DFT results

| Crystal | Space group | Method | Result |
|---|---|---|---|
| AuPdSc | I4mm, No. 107 | r2SCAN | mean Bader charge (Sc) 1.67 e; mean Bader charge (Pd) -0.75 e; mean Bader charge (Au) -0.92 e |
| FeGa4Sr | Pmma, No. 51 | r2SCAN | mean Bader charge (Sr) 1.33 e; mean Bader charge (Fe) -0.30 e; mean Bader charge (Ga) -0.26 e |